Si vacancy near the interface of a SiO2 layer on 4H-SiC(11-20), 0.7 Å into the 4H-SiC from interface 1, at a site bonded to 3 C + 1 O by HSE06 (remark: one site in one model; the defect moves or rebonds away from this site; includes a wider rearrangement of the stack; its rebonding leaves an atom further out short of a bond; this method missed its lab check) => effective correlation energy U (charge 0) -0.27 eV, effective correlation energy U (charge -1) 0.51 eV, effective correlation energy U (charge -2) -0.27 eV
Zn on Si's site near the interface of pseudomorphic Si0.75Ge0.25 on Si(001), 2.0 Å into the Si from interface 1, at a site bonded to 4 Si by r2SCAN (remark: one site in one model; the same calculation in HSE06 missed its lab check) => effective correlation energy U (charge -1) 0.27 eV
near-interface Si vacancy in Si2N2O/Si(001), 0.9 Å into the Si from interface 2, at a site bonded to 1 N + 1 O + 2 Si by HISS (remark: one site in one model; the carrier is trapped on other atoms nearby; a broken-symmetry spin state; the same calculation in HSE06 missed its lab check) => effective correlation energy U (charge 0) 0.83 eV
arsenic vacancy near the interface of (110)-oriented In0.5Ga0.5As with Al2O3, 7.1 Å into the In0.5Ga0.5As from interface 1, the upper (110) face of In0.5Ga0.5As against Al2O3, at a site bonded to 2 Ga + 2 In by HISS (remark: one site in one model; the same calculation in HSE06 missed its lab check) => effective correlation energy U (charge 0) -0.26 eV
In vacancy near the In-terminated InAs(001)/HfO2 interface, 3.5 Å into the InAs from interface 2, the lower cation-terminated (001) face of InAs against HfO2, at a site bonded to 4 As by HISS (remark: one site in one model; the defect moves or rebonds away from this site; not converged with the cell's size; the same calculation in HSE06 missed its lab check) => effective correlation energy U (charge 0) -0.73 eV
interstitial O near the interface of amorphous HfO2 on monolayer MoS2, 0.0 Å into the monolayer MoS2 from interface 2, bonded to 1 Hf + 1 S at charge 0, bonded to 1 Hf + 1 S at charge -2 by r2SCAN+rVV10 (remark: one site in one model; includes a wider rearrangement of the stack; not converged with the cell's size; the same calculation in HSE06 missed its lab check) => effective correlation energy U (charge -1) 0.01 eV
interstitial oxygen near the interface between amorphous HfO2 and the underlying amorphous InGaZnO4, 0.7 Å into the amorphous InGaZnO4 from interface 2, bonded to 1 Hf + 1 In + 1 O at charge +1, bonded to 2 Hf + 1 In at charge -2 by TASK (remark: one site in one model; the defect moves or rebonds away from this site; the same calculation in HSE06 missed its lab check) => effective correlation energy U (charge -1) -0.43 eV
interstitial oxygen near the interface between amorphous Al2O3 and the underlying amorphous In3GaZn2O8, 2.9 Å into the amorphous Al2O3 from interface 2, bonded to 2 Al + 1 In at charge +2, bonded to 2 Al + 1 Zn at charge -2 by HSE06 (remark: one site in one model; includes a wider rearrangement of the stack; the defect moves or rebonds away from this site; its depth differs with its charge; this method missed its lab check) => effective correlation energy U (charge +1) 0.23 eV
near-interface Si vacancy in Al2O3/Si(001), 8.6 Å into the Si from interface 2, the lower (001) face of Si against Al2O3, at a site bonded to 4 Si by HISS (remark: one site in one model; a nearby site is lower; a lower state of another sort isn't counted; not converged with the cell's size; the same calculation in HSE06 missed its lab check) => effective correlation energy U (charge -2) 0.61 eV
single O vacancy in the near-interface region of an amorphous SiO2/(-201)-oriented β-Ga2O3 structure, 1.7 Å into the β-Ga2O3 from interface 1, at a site bonded to 3 Ga by HISS (remark: one site in one model; a nearby site is lower; a lower state of another sort isn't counted; not converged with the cell's size; the same calculation in HSE06 missed its lab check) => effective correlation energy U (charge +1) -0.05 eV
aluminum vacancy near the interface of (0001)-oriented Al0.25Ga0.75N with Al2O3, 3.4 Å into the Al0.25Ga0.75N from interface 1, the Ga face, (0001), of Al0.25Ga0.75N against Al2O3, at a site bonded to 4 N by TASK (remark: one site in one model; the defect moves or rebonds away from this site; a broken-symmetry spin state; the same calculation in HSE06 missed its lab check) => effective correlation energy U (charge +2) -0.94 eV, effective correlation energy U (charge +1) 0.34 eV
N dangling bond (backed by two Si) near the interface of Si3N4 on GaN(1-100), 3.4 Å into the amorphous Si3N4 from interface 2 by TASK (remark: one site in one model; the same calculation in HSE06 missed its lab check) => effective correlation energy U (charge 0) 0.46 eV